First-principles data

MnO$_{8}$Ta$_{2}$Zn$_{2}$ (space group C2/c)
functional: r²SCAN+U
r2SCAN+U BTE phonon MFP at 50% thermal conductivity accumulation at 300 K: 41.4 nm
r2SCAN+U BTE 4ph share of heat-carrying phonon scattering at T = 300 K: 7.0 %